At the r2SCAN+rVV10 level, a Se vacancy with added F near the interface of amorphous Al2O3 on monolayer WSe2 (1L-WSe2 side of interface 1, defect-interface separation 1.6 Å) (remark: one site in one model; includes a wider rearrangement of the stack; not checked against measurements) shows a binding energy (positive if bound) relative to a free F atom (charge 0 before and after) of 4.40 eV, a binding energy (positive if bound) relative to a free F atom (charge -1 before and after) of 5.94 eV, a binding energy (positive if bound) relative to a free F atom (charge -2 before and after) of 6.29 eV, a binding energy (positive if bound) relative to a free F atom (Fermi level at the VBM of monolayer WSe2) of 5.12 eV and a binding energy (positive if bound) relative to a free F atom (Fermi level at mid-gap of monolayer WSe2) of 5.57 eV. At the rev-vdW-DF2 level, CH3OH adsorbed on Ir(211) precovered with 1.6 hfac per nm² (1.82 nm² cell, hfac: hexafluoroacetylacetonate) (remark: this method missed its lab check on clean surfaces; the clean surface's cell may differ in width) shows a change in adsorption energy from the clean surface (positive if weaker) of -0.62 eV.